{"compound": "surface step NH3* + O* → NH2* + OH* on an Ru(0001) slab carrying 7.9 preadsorbed O atoms per nm²", "system": "periodic surface cell of 1.02 square nanometres", "method": "r2SCAN+rVV10//rev-vdW-DF2", "remark": "the same calculation in rev-vdW-DF2 missed its lab check on clean surfaces' barriers; no saddle was found on the path", "energy of the proposed path's top above the separately adsorbed products [eV]": 0.54, "energy of the proposed path's top less that on the clean surface, both relative to the gas [eV]": 0.68}